Computed values

* Sc2AuIn (space group P4/mmm), P = 1 GPa: DFT (PBEsol) (remark: without LO-TO splitting) ω_max(Γ) 234 cm^-1